Simulation summary

[HSE06-D3//r2SCAN+rVV10] CF4 on an isolated monolayer of WS2, coverage 0.72 per nm², intact (remark: not checked against measurements): adsorption energy (negative if bound) = -0.18 eV
[rev-vdW-DF2//r2SCAN+rVV10] MoF6 adsorbed on bare hexagonal La2O3(0001), coverage 0.83 per nm², intact (remark: not checked against measurements; partly dissociated, with a bond stretched by over 18%; at best metastable, as a reacted form is lower in r2SCAN+rVV10; a bond of the surface opens): adsorption energy (negative if bound) = -2.49 eV
[rev-vdW-DF2//r2SCAN+rVV10] ZrCp(NMe2)3 adsorbed on GaN(0001), with OH on three in four of the top Ga atoms and H2O on the rest, coverage 0.95 per nm², intact (remark: not checked against measurements; the slab has an unscreened polarization field; the surface is metastable, as it has a lower form): adsorption energy (negative if bound) = -0.69 eV
[RPBE//rev-vdW-DF2] IrCl3 on C2H5/Ir(111) at a precoverage of 4.8 C2H5/nm², 1.03 nm² cell (remark: the same calculation in rev-vdW-DF2 missed its lab check on clean surfaces): adsorption energy (negative if bound) = -1.27 eV
[r2SCAN+rVV10//rev-vdW-DF2] atomic Cl adsorbed on Si-terminated MnP-type RhSi(011) (axes b < a < c) precovered with 8.8 Cl per nm², 1.58 nm² cell (remark: the same calculation in rev-vdW-DF2 missed its lab check on clean surfaces): adsorption energy (negative if bound) = -2.77 eV, change in adsorption energy from the clean surface (positive if weaker) = 0.96 eV
[RPBE//rev-vdW-DF2] adsorbed atomic F on Si-terminated NbSi2(10-12) precovered with 5.2 × 10¹⁴ Cl atoms/cm², 1.53 nm² cell (remark: the same calculation in rev-vdW-DF2 missed its lab check on clean surfaces): adsorption energy (negative if bound) = -4.87 eV, change in adsorption energy from the clean surface (positive if weaker) = -0.23 eV
[RPBE//rev-vdW-DF2] Al(CH3)2F* on Al/Ru-terminated RuAl(110) (remark: the same calculation in rev-vdW-DF2 missed its lab check; some starts fell apart, so it may be short-lived): adsorption energy (negative if bound) = -0.80 eV, formation energy (against Al(s), CH4(g), HF(g) and H2(g)) = -0.77 eV
[optB88-vdW//rev-vdW-DF2] CO on Si-terminated NiSi2(111) with 10.4 preadsorbed Si atoms per nm², 1.15 nm² cell (remark: the same calculation in rev-vdW-DF2 missed its lab check on clean surfaces): adsorption energy (negative if bound) = -0.25 eV